Computed values

Q: What does r²SCAN give for Hg4ZnS2Se3 (Imm2)?
A: The cell volume per atom is 26.6 A^3/atom.